Computed values

Compound	Symmetry	System	Functional	Surface energy [J/m2]
CaY2Ru intermetallic	P4/mmm, #123	(1 1 0)-oriented surface, 12.0 Å thick	PET-MAD-S 1.6 (machine-learned potential)	0.88